orthorhombic Sc$_2$GeAs in Cmcm; r2SCAN meta-GGA; formation energy from the elements -1.23 eV per atom
tetragonal SrCuSF in P4/nmm; HSE06 hybrid DFT; formation energy from the elements -2.25 eV per atom
cubic Pt$_3$Bi$_2$Se$_2$ in I2$_1$3; r2SCAN meta-GGA; formation energy from the elements -0.34 eV per atom
rhombohedral LaTi$_4$S$_8$ in R-3m; r2SCAN meta-GGA; formation energy from the elements -1.77 eV per atom
orthorhombic Mg$_6$NiRh$_5$ in Immm; r2SCAN meta-GGA; formation energy from the elements -0.42 eV per atom
Cu2HgSiSe2S2 in C2; r2SCAN meta-GGA; formation energy from the elements -0.42 eV per atom
orthorhombic SrCuScTe$_3$ in Cmcm; r2SCAN+rVV10; formation energy from the elements -1.31 eV per atom
trigonal HfZr$_2$Se$_6$ in P-3m1; r2SCAN+rVV10; formation energy from the elements -1.56 eV per atom
trigonal Ti$_6$OF in P-31c; r2SCAN meta-GGA; formation energy from the elements -1.27 eV per atom
monoclinic Ti$_2$Si$_2$O$_7$ in C2/m; r2SCAN meta-GGA; formation energy from the elements -3.05 eV per atom
Ti$_3$ZnC$_2$ MAX phase; r2SCAN meta-GGA; formation energy from the elements -0.77 eV per atom
zinc-blende manganese sulfide; r2SCAN+rVV10; formation energy from the elements -1.11 eV per atom; vs measured: formation enthalpy -47.6 kcal/mol (β, sphalerite, 298 K)
trigonal SrZn$_2$As$_2$ in P-3m1; HSE06 hybrid DFT; formation energy from the elements -0.79 eV per atom
rhombohedral FeAlO$_3$ in R-3; r2SCAN+U; formation energy from the elements -2.51 eV per atom
trigonal MnTi$_2$S$_6$ in P-3m1; HSE06 hybrid DFT; formation energy from the elements -1.16 eV per atom
calcium-ferrite-type CaGa2O4 in Pnma; r2SCAN meta-GGA; formation energy from the elements -2.45 eV per atom
triclinic LiNb$_2$O$_5$ in P-1, non-spin-polarized; HSE06 hybrid DFT; formation energy from the elements -2.59 eV per atom
rhombohedral Ra$_3$ZnO$_4$ in R-3c; r2SCAN meta-GGA; formation energy from the elements -2.35 eV per atom
SrCu2O2 in I41/amd; r2SCANh; formation energy from the elements -1.55 eV per atom
cubic Ta$_2$Ir$_6$B in Fm-3m; r2SCAN meta-GGA; formation energy from the elements -0.57 eV per atom
orthorhombic LiCaPd in Pnma; r2SCAN meta-GGA; formation energy from the elements -0.47 eV per atom
Mg3GeN3 in R-3; r2SCAN meta-GGA; formation energy from the elements -0.68 eV per atom
HCl in Cmc21; rev-vdW-DF2; formation energy from the elements -0.57 eV per atom
rhombohedral ScAs$_3$S$_6$ in R-3; r2SCAN+rVV10; formation energy from the elements -0.57 eV per atom